DFT results

Calculations on Sr3CdO4 [No. 221] with DFT-PBEsol (remark: doubtful: the cell and its end members may not have kept one structure) yield a ΔH_mix relative to CdO (Fm-3m) and SrO (Fm-3m) of 24.48 meV/atom.
Calculations on SrCd3O4 [Pm-3m] with PBE+D3(BJ) yield a ΔH_mix relative to CdO (Fm-3m) and SrO (Fm-3m) of 31.25 meV/atom.